## missing O atom with H added, near the boundary of amorphous HfO2 on amorphous In3GaZn2O8, 0.5 Å into the amorphous In3GaZn2O8 from interface 2
HSE06 results
remark: one site in one model; the defect moves or rebonds away from this site; a lower structure may be missing; the passivant doesn't stay bonded at the defect; includes a wider rearrangement of the stack; not checked against measurements
binding energy (positive if bound) relative to interstitial H 6.3 Å into the amorphous In3GaZn2O8 (Fermi level at the VBM of amorphous In3GaZn2O8): -0.29 eV
binding energy (positive if bound) relative to interstitial H 6.3 Å into the amorphous In3GaZn2O8 (Fermi level at mid-gap of amorphous In3GaZn2O8): -0.29 eV
binding energy (positive if bound) relative to interstitial H 6.3 Å into the amorphous In3GaZn2O8 (Fermi level at the CBM of amorphous In3GaZn2O8): -0.29 eV